The (11-20) surface of GeS (R3m) (7.5 Å film) was studied in RPBE (remark: doubtful: it includes the strain energy of another functional's geometry), where its surface energy equals -0.07 J m⁻².

rhombohedral ZnGaPS(11-20) surface (R3m) (t_film = 5.7 Å) was studied in PET-MAD-S 1.6+D3(BJ) (machine-learned potential), where its surface energy equals 0.93 J m⁻².

Within PBEsol, orthorhombic IrCo5(0 1 0) surface (Cmmm) (t_film = 5.3 Å) is found to have a surface energy of 3.10 J m⁻².

orthorhombic WRuO4(0 1 0) surface (Cmmm) (t_film = 3.4 Å) was studied in PET-OMAD-S (machine-learned potential), where its surface energy equals 0.81 J m⁻².

Within PBEsol, monoclinic Cu3Al2(0 0 1) surface (C2/m) (t_film = 5.2 Å) is found to have a surface energy of 1.63 J m⁻².

trigonal Co2Cu(10-10) surface (P-3m1) (t_film = 8.5 Å) was studied in MEAM (force field), where its surface energy equals 1.85 J m⁻².

monoclinic ordered Ta0.5Nb0.5C(1 0 0) surface (C2/m) (t_film = 6.3 Å) was studied in PBE, where its surface energy equals 3.17 J m⁻².

The (100) surface of ZrTi5N6 (C2/m) (6.5 Å film) was studied in PET-OMat-S (machine-learned potential), where its surface energy equals 1.30 J m⁻².

Within PBE+D3(BJ), orthorhombic GaAlO3(1 0 0) surface (Pmn21) (t_film = 10.7 Å) (remark: doubtful: it includes the strain energy of another functional's geometry) is found to have a surface energy of 1.24 J m⁻².

Within PET-MAD-S 1.6 (machine-learned potential), orthorhombic CdCuGe(0 1 0) surface (Ima2) (t_film = 9.5 Å) is found to have a surface energy of 0.93 J m⁻².

Within r2SCAN, chalcopyrite AgInTe2(1 1 0) surface (t_film = 9.3 Å) (remark: doubtful: it includes the strain energy of another functional's geometry) is found to have a surface energy of 0.29 J m⁻².

trigonal SnGe2Se2Te(11-20) surface (P3m1) (t_film = 4.1 Å) was studied in PBE, where its surface energy equals 0.16 J m⁻².